With r2SCAN on r2SCAN+rVV10 geometries, we obtain for an F atom (bonded to C; one of 6 alike) of intact adsorbed hexafluorobutadiene on adsorbate-free Co(0001) (surface concentration Γ = 1.19 nm⁻²) a ground-state Bader charge of F of -0.65 e, a Q_Bader of F (final state, incl. core-hole charge) of 0.02 e, a number of electrons gained by the adsorbate on core-hole formation from Bader analysis, which overestimates the charge transfer of 0.79 and a spread of initial-state F 1s binding-energy shifts over like sites (maximum minus minimum) of 0.34 eV.